DFT results

According to RPBE//rev-vdW-DF2, the elementary step cyclo[CH2CH2CH2CH2CH]* → cyclo[CH2CH2CH2CHCH]* + H* on the Mo(321) surface has an Ea from the adsorbed reactant of 0.25 eV.

According to r²SCAN+rVV10//rev-vdW-DF2, the dissociation of adsorbed CH3NC(CH)O into adsorbed CH3NC(C)O and H on Ru(10-11) (remark: the same calculation in rev-vdW-DF2 missed its lab check) has an Ea from the adsorbed reactant of 0.50 eV.

At the optB88-vdW//rev-vdW-DF2 level, SiBr3Cl* dissociation into SiBr2Cl* and Br* on the Si-terminated C49-TiSi2(021) surface (a < c < b) (remark: the same calculation in rev-vdW-DF2 missed its lab check; DFT didn't follow the whole path) shows an Ea from the adsorbed reactant of 0.46 eV and a transition-state energy referenced to the vapour-phase reactant of -0.10 eV.

According to rev-vdW-DF2, the reaction Mo((CH3)3CNH)(NH)* → Mo((CH3)3CNH)N* + H* on Mo/N-terminated β-Mo2N(001) (remark: this method missed its lab check) has an Ea from the adsorbed reactant of 1.22 eV.

According to rev-vdW-DF2, the reaction Al(iPr-amd)Cl* → Al(iPr-amd)* + Cl* on Al-terminated θ-CuAl2(001) (iPr-amd: N,N'-diisopropylacetamidinate) (remark: this method missed its lab check) has an Ea from the adsorbed reactant of 0.50 eV.

According to RPBE//rev-vdW-DF2, the surface reaction SiHN(C(CH3)(NCH3))(CH3)(ads) → Me-amd(ads) + SiH(ads) on Ni(111) (Me-amd: N,N'-dimethylacetamidinate) has an Ea from the adsorbed reactant of 0.21 eV.

According to optB88-vdW//rev-vdW-DF2, the dissociation of adsorbed CH2CCCHCHC into adsorbed CHCCCHCHC and H on Rh(211) (remark: the same calculation in rev-vdW-DF2 missed its lab check) has an Ea from the adsorbed reactant of 0.75 eV.

At the RPBE//rev-vdW-DF2 level, the reaction TiI2* → TiI* + I* on N/Ti-terminated TiN(100) (remark: the saddle has no imaginary mode on a rigid slab) shows an Ea from the adsorbed reactant of 1.33 eV.

At the RPBE//rev-vdW-DF2 level, the reaction Ta(N(CH3)2)(NH3)* → Ta(HN(CH3)2)(NH2)* on N-terminated ε-TaN(10-11) shows an Ea from the adsorbed reactant of 0.88 eV.

According to optB88-vdW//rev-vdW-DF2, the decomposition of surface-bound SiF4 to surface-bound SiF3 and F on Ir(211) with 16.4 coadsorbed Si atoms per nm² (simulation cell of 1.09 nm² in the surface plane) (remark: the same calculation in rev-vdW-DF2 missed its lab check on clean surfaces' barriers; the surface itself rearranges; the layer rearranges into a lower form than its reference; the layer is metastable) has an Ea from the adsorbed reactant of 0.98 eV and a reverse activation energy relative to the separately adsorbed products of 1.70 eV.

According to r²SCAN+rVV10//rev-vdW-DF2, the dissociation of adsorbed CH2CNH into adsorbed CH2CN and H on Cu(111) (remark: the same calculation in rev-vdW-DF2 missed its lab check) has an Ea from the adsorbed reactant of 0.97 eV and a transition-state energy referenced to the vapour-phase reactant of -0.22 eV.

According to optB88-vdW//rev-vdW-DF2, the reaction Ta(CH3O)4* → Ta(CH3O)3* + CH3O* on Si-terminated TaSi2(10-12) (remark: the same calculation in rev-vdW-DF2 missed its lab check) has an Ea from the adsorbed reactant of 0.73 eV.

At the r²SCAN+rVV10//rev-vdW-DF2 level, the dissociation of adsorbed C2H5 into adsorbed C2H4 and H on Pt(111) (remark: the same calculation in rev-vdW-DF2 missed its lab check) shows an Ea from the adsorbed reactant of 0.56 eV.

At the optB88-vdW//rev-vdW-DF2 level, Ti(C6H6)2* → Ti(C6H6)* + C6H6* on Al-terminated Al3Ti(110) (remark: the same calculation in rev-vdW-DF2 missed its lab check; DFT didn't follow the whole path) shows an Ea from the adsorbed reactant of 0.83 eV and a transition-state energy referenced to the vapour-phase reactant of -0.05 eV.

According to RPBE//rev-vdW-DF2, the bond scission of adsorbed W(CO)2 that gives W(CO)* and CO* on Si-terminated WSi2(112) with the tetragonal crystal structure has an Ea from the adsorbed reactant of 1.55 eV.

At the RPBE//rev-vdW-DF2 level, SiHBr3(ads) → SiHBr2(ads) + Br(ads) on Si-terminated tetragonal MoSi2(112) (remark: the reactant is unbound in this method, so this means little) shows an Ea from the adsorbed reactant of 0.57 eV.

At the rev-vdW-DF2 level, the reaction Al(CH3)3I* → Al(CH3)3* + I* on Al/Sc-terminated Al3Sc(111) (remark: this method missed its lab check; an adsorbate has partly split) shows an Ea from the adsorbed reactant of 0.09 eV.

At the r²SCAN+rVV10//rev-vdW-DF2 level, the surface reaction CH2CHCH2* → CH2CHCH* + H* on the Si-terminated PtSi(011) surface (axes b < a < c) (remark: the same calculation in rev-vdW-DF2 missed its lab check) shows an Ea from the adsorbed reactant of 1.17 eV.

According to optB88-vdW//rev-vdW-DF2, the dissociation of adsorbed SiBr3 into adsorbed SiBr2 and Br on W(110) (remark: the same calculation in rev-vdW-DF2 missed its lab check; a reactant or product has no intact minimum; further bonds break past the saddle) has an Ea from the adsorbed reactant of 0.03 eV.

At the r²SCAN+rVV10//rev-vdW-DF2 level, the reaction Ir(acac)3* → Ir(CH3C(O)CHC(CH2)O)(acac)2* + H* on Si-terminated IrSi(011) (axes b < a < c) (acac: acetylacetonate) (remark: the same calculation in rev-vdW-DF2 missed its lab check; the barrier may be too low, as DFT didn't follow the whole path) shows an Ea from the adsorbed reactant of 1.07 eV and a transition-state energy referenced to the vapour-phase reactant of -1.47 eV.

At the optB88-vdW//rev-vdW-DF2 level, the reaction cyclo[C(CH2CH3)CH2CH2CH2CH2]* → cyclo[C(CH2CH3)CH2CH2CH2CH]* + H* on Si-terminated CoSi2(111) (remark: the same calculation in rev-vdW-DF2 missed its lab check) shows an Ea from the adsorbed reactant of 1.13 eV.

According to optB88-vdW//rev-vdW-DF2, the ligand detachment step Al(N(CH3)2)2F(ad) → Al(N(CH3)2)F(ad) + N(CH3)2(ad) on the Al-terminated gamma-TiAl(110) slab (remark: the same calculation in rev-vdW-DF2 missed its lab check) has an Ea from the adsorbed reactant of 0.97 eV and a transition-state energy referenced to the vapour-phase reactant of -1.97 eV.